DFT results

H2 on a (2×2)-O overlayer at hcp hollows on Ru(0001), θ_O = 1/4 ML, molecularly adsorbed at 0.99 per nm² / RPBE (remark: partly dissociated, with a bond stretched by over 18%) / d_min(H_ads-Ru_surf) 1.78 angstrom